We ran r²SCAN+D3(BJ) on a (11-20)-oriented surface of trigonal Mg2PbS3 [P-3m1] (9.5 Å film) and found that its E_vac − E_CBM is 3.46 eV.